Computed values

Hf1 O5 Pd2 [R3̄m] by DFT-r2SCAN -> mass density 8.07 g/cm³, decomposition energy (negative if stable) 303 meV atom⁻¹, E_coh 5.04 eV atom⁻¹, total DOS at the Fermi energy 0.40 per eV per atom
Ge2 Mo1 O7 [P2₁] by r²SCAN+rVV10 -> mass density 5.78 g/cm³, decomposition energy (negative if stable) 41 meV atom⁻¹, E_coh 5.34 eV atom⁻¹
Bi1 O6 Pt1 Ti1 [P2₁2₁2₁] by r²SCAN+rVV10 -> mass density 8.40 g/cm³, decomposition energy (negative if stable) 69 meV atom⁻¹, E_coh 5.13 eV atom⁻¹
Na2MgMn2P2F2 [P-3m1] by DFT-r2SCAN -> mass density 3.03 g/cm³, decomposition energy (negative if stable) 236 meV atom⁻¹, E_coh 3.62 eV atom⁻¹
Nb3NiSi2 [Pmm2] by DFT-r2SCAN -> mass density 7.24 g/cm³, decomposition energy (negative if stable) 99 meV atom⁻¹, E_coh 6.16 eV atom⁻¹, total DOS at the Fermi energy 0.38 per eV per atom
Co3 Sb4 [C2/m] by r²SCAN+rVV10 -> mass density 8.70 g/cm³, E_coh 3.75 eV atom⁻¹, total DOS at the Fermi energy 0.637 per eV per atom
La2Te3 [P-4m2], no spin by r²SCAN+rVV10 -> mass density 6.14 g/cm³, E_coh 5.03 eV atom⁻¹; vs measured: La2Te3 (I-43d): cohesive energy = 4.76 eV per atom (heats of formation); La2Te3 (Th3P4-defect structure, I-43d): density = 6.6 g/cm³
Au1 F3 Zn1 [P31m] by DFT-r2SCAN -> mass density 7.79 g/cm³, decomposition energy (negative if stable) 75 meV atom⁻¹, E_coh 3.31 eV atom⁻¹